Calculated properties

SnSi2Ge3 (100) surface (space group Pmn21, #31), 6.2-Å-thick slab passivated with hydrogen | HSE06@PBE | calculated bandgap 2.11 eV
Al4PAs2Sb (11-20) surface (space group R3m, #160), thickness t = 10.2 Å | DFT-PBEsol | E_vac − E_CBM 4.64 eV
InAlS3 (space group R-3) | vdW-DF-cx | calculated widest gap in the density of states around E_F 1.174 eV | calculated occupied-unoccupied gap 1.174 eV
HfGeO4 (space group I-4m2), (100) surface, 3.9 Å film | DFT-PBE | mean distance to the closest neighbouring atom 1.876 Å | slab thickness between the outermost nuclei 3.200 Å | minimum distance between any two atoms 1.812 Å